r2SCAN with HSE06 band edges run on ScAs/AlGaAs₂ (110) (remark: this method failed a lab check: a barrier's change between two contacts on one III–V crystal; this method failed a lab check: a barrier's change between two nitrides or other such compounds on Si or Ge) finished: electron barrier = 1.14 eV, hole barrier = 0.602 eV
r2SCAN+rVV10 run on cubic Fe (110)/monoclinic LaTaO₄ (100) (remark: this method failed a lab check: work of separation) finished: work of separation = 0.811 J/m²
r2SCAN+rVV10 run on cubic K₂O (111)/hexagonal WSe₂ (0001) finished: work of separation = 0.331 J/m², shortest distance across = 3.25 Å, interface dipole = -2.03 eV
r2SCAN+rVV10 run on orthorhombic Ta₃N₅ (001)/TiO₂ (101) [I4₁/amd] finished: work of separation = 1.71 J/m², shortest distance across = 2.06 Å, interface dipole = -1.02 eV
HSE06 + spin-orbit coupling run on In₀.₂₅Al₀.₄₃₇₅Ga₀.₃₁₂₅N/Ga₀.₈₁₂₅In₀.₁₈₇₅N heterojunction (substrate: ZnO(0001)) finished: electron barrier from the first layer into the second = -0.336 eV
r2SCAN+rVV10 with HSE06 band edges run on orthorhombic LaScO₃ (100) on cubic GaP (110) finished: valence offset (film less substrate) = -2.71 eV, conduction offset (film less substrate) = 0.917 eV
r2SCAN+rVV10 run on hexagonal Be (0001)/rhombohedral Sb₂Te₂Se (0001) finished: shortest distance across = 2.99 Å, interface dipole = 0.713 eV
r2SCAN+rVV10 run on Fm-3m Au(110) on R-3m RbYS2(10-14) (remark: this method failed a lab check: work of separation) finished: work of separation = 1.15 J/m²